Calculated properties

| compound | symmetry | theory | remark | energy of mixing from MgRbF3 and CaRbF3 in the Pm-3m structure [meV/atom] |
|---|---|---|---|---|
| Rb2MgCaF6 | #225 | LAK | doubtful: the cell and its end members may not have kept one structure | -18.79 |